With HSEsol, we obtain for rhombohedral AgAu in No. 166 a calculated band gap Eg of 0.00 eV. Calculations on monoclinic Be₂KF₅ in No. 5 ([001] axis strained uniaxially by +1%) with hybrid DFT (HSE06) yield an a-axis length of 8.055 Å, a b-axis lattice constant of 4.497 Å, a c-axis length of 6.134 Å, a mass density of 2.279 g cm⁻³, a mean nearest-neighbour (NN) spacing of 1.675 Å and a minimum first-shell distance around F of 1.491 Å. With LDA (VWN), we obtain for cubic Pt₃Ru in No. 221 a calculated band gap Eg of 0.00 eV. With r²SCAN+rVV10, we obtain for trigonal VHfS₃Te in No. 156 an a-axis length of 3.571 Å, a c-axis length of 12.29 Å, a mass density of 5.544 g cm⁻³, a mean nearest-neighbour (NN) spacing of 2.512 Å, a minimum first-shell distance around Te of 2.790 Å and a longest Te bond length in the first coordination shell of 2.790 Å.